{"compound": "delta-AuSn", "space_group": "P63/mmc", "system": "Zn substituting for Au, 1 in 16", "method": "DFT-PBEsol", "density of states within about 0.4 eV of the Fermi energy [states/eV per atom]": 0.334}
{"compound": "trigonal MoN", "space_group": "P3m1", "method": "DFT (LDA)", "density of states within about 0.4 eV of the Fermi energy [states/eV per atom]": 0.552}
{"compound": "tetragonal CaPdRhGe₂", "space_group": "I4̄m2", "system": "neutral rhodium vacancy (V_Rh), simulation box of 25 atoms", "method": "hybrid DFT (HSE06)", "density of states within about 0.4 eV of the Fermi energy [states/eV per atom]": 0.371}
{"compound": "TiCr2", "space_group": "Fd-3m", "system": "In substituting for Cr, 1 in 16", "method": "SOGGA11", "density of states within about 0.4 eV of the Fermi energy [states/eV per atom]": 0.879}
{"compound": "Hf2Nb2VC5", "space_group": "R3m", "method": "DFT (LDA)", "density of states within about 0.4 eV of the Fermi energy [states/eV per atom]": 0.350}
{"compound": "hexagonal La₃PdGa₃Ge₂", "space_group": "P6̄2m", "system": "bismuth at the germanium position (Bi_Ge), with 25% bismuth", "method": "DFT (r2SCAN)", "density of states within about 0.4 eV of the Fermi energy [states/eV per atom]": 0.458}
{"compound": "tetragonal TiPt₆Ga", "space_group": "P4/mmm", "system": "neutral gallium on the platinum site (Ga_Pt) (next to 2 Ga, 8 Pt and 2 Ti), simulation box of 32 atoms", "method": "r2SCAN+SOC", "density of states within about 0.4 eV of the Fermi energy [states/eV per atom]": 0.341}
{"compound": "Hf6TiN7", "space_group": "R-3", "system": "neutral Hf vacancy, 28-atom cell", "method": "DFT-PBEsol", "density of states within about 0.4 eV of the Fermi energy [states/eV per atom]": 0.251}
{"compound": "cubic ZrCrNi₄", "space_group": "F4̄3m", "system": "niobium at the zirconium position (Nb_Zr), 1 out of 4", "method": "DFT (r2SCAN)", "remark": "not the ground state", "density of states within about 0.4 eV of the Fermi energy [states/eV per atom]": 0.849, "DOS spin polarization near EF [%]": -10.08, "M_tot per cell [μ_B]": 20.89, "largest atomic spin magnetic moment [μ_B]": 3.575}
{"compound": "Mn3Si", "space_group": "Fm-3m", "system": "Rh substituting for Si, 12.5% Rh", "method": "DFT (r2SCAN)", "remark": "doubtful: the cells may be in different spin or electronic states, so their differences needn't come from the stated change", "density of states within about 0.4 eV of the Fermi energy [states/eV per atom]": 0.593, "DOS spin polarization near EF [%]": 39.82, "M_tot per cell [μ_B]": 55.12, "largest atomic spin magnetic moment [μ_B]": 3.263}
{"compound": "hexagonal MgRh₆Si₄", "space_group": "P6̄m2", "system": "neutral rhodium vacancy (V_Rh) (5-fold site), simulation box of 33 atoms", "method": "hybrid DFT (HSE06)", "density of states within about 0.4 eV of the Fermi energy [states/eV per atom]": 0.267}
{"compound": "rhombohedral Ca₅Y₃S₈", "space_group": "R3̄m", "system": "neutral nitrogen interstitial (Nᵢ), simulation box of 32 atoms", "method": "HSEsol", "density of states within about 0.4 eV of the Fermi energy [states/eV per atom]": 0.164}
{"compound": "MnGaSi", "space_group": "I4/mmm", "method": "SG4", "density of states within about 0.4 eV of the Fermi energy [states/eV per atom]": 0.641}
{"compound": "HfTi3Ga2", "space_group": "Pmc21", "method": "r2SCAN-L", "density of states within about 0.4 eV of the Fermi energy [states/eV per atom]": 1.107}
{"compound": "Ca2ZnSn", "space_group": "P4/mmm", "method": "r2SCAN+D3(BJ)-ATM", "density of states within about 0.4 eV of the Fermi energy [states/eV per atom]": 0.376}
{"compound": "hexagonal Mg₃Y₃PtSi₂", "space_group": "P6̄2m", "system": "neutral yttrium on the magnesium site (Y_Mg), simulation box of 27 atoms", "method": "hybrid DFT (HSE06)", "density of states within about 0.4 eV of the Fermi energy [states/eV per atom]": 0.251}
{"compound": "monoclinic Pt₃Ni₅GeSi₃", "space_group": "Pm", "method": "optB88-vdW", "density of states within about 0.4 eV of the Fermi energy [states/eV per atom]": 0.243}
{"compound": "tetragonal SrLaGe₄", "space_group": "I4̄m2", "method": "hybrid DFT (HSE06)", "density of states within about 0.4 eV of the Fermi energy [states/eV per atom]": 0.275}
{"compound": "tetragonal BaAuZn₂Ga", "space_group": "I4mm", "method": "PBEsol+SOC", "density of states within about 0.4 eV of the Fermi energy [states/eV per atom]": 0.487}
{"compound": "B2 PdCu", "space_group": "Pm-3m", "system": "Ge substituting for Pd, 1 in 16", "method": "r2SCAN+SOC", "remark": "doubtful", "density of states within about 0.4 eV of the Fermi energy [states/eV per atom]": 0.550}
{"compound": "orthorhombic Hf₃AlN", "space_group": "Cmcm", "system": "cadmium at the hafnium position (Cd_Hf) (14-fold site), 1 out of 18", "method": "DFT-PBEsol", "density of states within about 0.4 eV of the Fermi energy [states/eV per atom]": 0.516}
{"compound": "monoclinic Zn₃CdGe₂Pb₂As₈", "space_group": "C2", "method": "DFT-PBEsol", "density of states within about 0.4 eV of the Fermi energy [states/eV per atom]": 0.151, "formation energy referenced to the I4̄2m phases of Zn₂GePbAs₄ and Cd₂GePbAs₄ [meV/atom]": 3.200}
{"compound": "hexagonal NbAu₂", "space_group": "P6/mmm", "system": "lead at the niobium position (Pb_Nb), 1 out of 9", "method": "MVS", "density of states within about 0.4 eV of the Fermi energy [states/eV per atom]": 0.472}
{"compound": "tetragonal La₄BiTe₇", "space_group": "P4̄m2", "system": "neutral bismuth on the tellurium site (Bi_Te) (site 4 of 5), simulation box of 24 atoms", "method": "r2SCAN+SOC", "remark": "doubtful", "density of states within about 0.4 eV of the Fermi energy [states/eV per atom]": 0.265}
{"compound": "Sr5Ag2In", "space_group": "Fmmm", "method": "DFT (r2SCAN)", "density of states within about 0.4 eV of the Fermi energy [states/eV per atom]": 0.730}
{"compound": "NbMoTi2O8", "space_group": "C222", "method": "DFT (LDA)", "density of states within about 0.4 eV of the Fermi energy [states/eV per atom]": 0.445, "DOS spin polarization near EF [%]": 43.20, "largest atomic spin magnetic moment [μ_B]": 1.110}
{"compound": "Ru2IrSi3", "space_group": "P4/mmm", "system": "neutral Ru vacancy, 24-atom cell", "method": "DFT-PBEsol", "density of states within about 0.4 eV of the Fermi energy [states/eV per atom]": 0.399}
{"compound": "tetragonal Mg₂AuAg", "space_group": "P4/mmm", "method": "MS-PBEl", "density of states within about 0.4 eV of the Fermi energy [states/eV per atom]": 0.278}
{"compound": "orthorhombic La₂CuZn₄Ga₃", "space_group": "C222", "system": "indium at the zinc position (In_Zn) (site 3 of 3), 1 out of 12", "method": "AM05", "density of states within about 0.4 eV of the Fermi energy [states/eV per atom]": 0.433}
{"compound": "trigonal Al₅Si", "space_group": "P31m", "system": "germanium at the silicon position (Ge_Si), 1 out of 12", "method": "DFT (r2SCAN)", "density of states within about 0.4 eV of the Fermi energy [states/eV per atom]": 0.400}
{"compound": "CuMn2Sn2", "space_group": "P2/c", "method": "DFT-PBEsol", "density of states within about 0.4 eV of the Fermi energy [states/eV per atom]": 0.622, "DOS spin polarization near EF [%]": -4.83, "largest atomic spin magnetic moment [μ_B]": 2.466}
{"compound": "Sr2Zn6Sn3", "space_group": "P31m", "method": "HISS+SOC", "density of states within about 0.4 eV of the Fermi energy [states/eV per atom]": 0.181}